First-principles data

a free-standing (011) film of 8 cation layers cut from monoclinic (P21/c) Hf0.5Zr0.5O2, Hf and Zr in alternate planes, with 1 × (3 O replaced by 2 N) on each face per 38 Å² cell by r2SCAN+rVV10 (remark: not checked against measurements) => mean cation q_Bader (cation layer 7 from the higher-E_vac face) 2.56 e, mean cation q_Bader (cation layer 8 from the higher-E_vac face) 2.44 e